With r2SCAN, we obtain for KCrMoF6 (I-4m2) an energy of formation of -2.74 eV/atom. Calculations on elpasolite Rb2KCoF6 with HSE06 yield a computed band gap of 5.49 eV.